- orthorhombic N4Ti7Zr (space group Amm2): PBE longest center-to-vertex distance in the Ti coordination polyhedron 2.130 Å
- monoclinic HfTiO4 (hafnium titanate) (space group C2/m): PBE (remark: doubtful) longest center-to-vertex distance in the Ti coordination polyhedron 2.190 Å
- orthorhombic InMn3SbTi3 (space group Amm2), +1.6% (001) biaxial strain: PBEsol (remark: doubtful) longest center-to-vertex distance in the Ti coordination polyhedron 3.169 Å, out-of-plane strain normal to (001) -1.133 %
- orthorhombic TiB (titanium monoboride) (space group Pnma), -0.8% (001) biaxial strain: PBEsol longest center-to-vertex distance in the Ti coordination polyhedron 2.532 Å, out-of-plane strain normal to (001) 0.327 %
- monoclinic Nb2O8TiW (space group Pm), +1.6% (001) biaxial strain: r²SCAN longest center-to-vertex distance in the Ti coordination polyhedron 2.019 Å, out-of-plane strain normal to (001) -2.054 %
- orthorhombic CoGe3Pd2Ti3 (space group Amm2), -1% uniaxial deformation along [001]: PBE longest center-to-vertex distance in the Ti coordination polyhedron 3.076 Å, mean lateral strain ε_lat 0.359 %
- orthorhombic PtSiTi (space group Pnma), +0.8% (001) biaxial strain: PBE longest center-to-vertex distance in the Ti coordination polyhedron 3.397 Å, out-of-plane strain normal to (001) -0.566 %
- C54 titanium disilicide (space group Fddd), -1.5% uniaxial deformation along [001]: PBE longest center-to-vertex distance in the Ti coordination polyhedron 2.783 Å, mean lateral strain ε_lat 0.226 %
- monoclinic BaSrTi2O6 (BST 50/50) (space group Pm), +3% uniaxial deformation along [100]: PBE longest center-to-vertex distance in the Ti coordination polyhedron 2.328 Å, mean lateral strain ε_lat -1.005 %
- orthorhombic Re2TaTi (space group Pmmm), +1% (010) biaxial strain: PBEsol longest center-to-vertex distance in the Ti coordination polyhedron 2.767 Å, out-of-plane strain normal to (010) -0.887 %
- orthorhombic TiO2 (titanium(IV) oxide) (space group Pnma), -3% (001) biaxial strain: PBEsol longest center-to-vertex distance in the Ti coordination polyhedron 2.013 Å
- B27 titanium monosilicide, +3% uniaxial deformation along [001]: PBE longest center-to-vertex distance in the Ti coordination polyhedron 2.797 Å, mean lateral strain ε_lat -0.613 %
- orthorhombic O4TiW (space group Cmmm): PBEsol longest center-to-vertex distance in the Ti coordination polyhedron 1.994 Å
- Ti2GaAl (space group Pmm2), -1.5% uniaxial strain along [100]: LDA longest center-to-vertex distance in the Ti coordination polyhedron 2.803 Å, mean lateral strain ε_lat 0.400 %
- TiVGeSi3 (space group C2), +1.6% uniaxial strain along [001]: PBE longest center-to-vertex distance in the Ti coordination polyhedron 2.803 Å, mean lateral strain ε_lat -0.320 %
- HfTi3N4 (space group Cmmm), +3% biaxial strain in the (100) plane: r²SCAN longest center-to-vertex distance in the Ti coordination polyhedron 2.225 Å, out-of-plane strain normal to (100) -1.683 %